Calculated properties

[TPSS] orthorhombic YSc₂AlN₄ (space group Cmmm) (remark: doubtful: it includes the strain energy of another functional's geometry): ΔH_mix relative to YSc₃N₄ (Cmmm) and YAl₃N₄ (Cmmm) = 24.63 meV atom⁻¹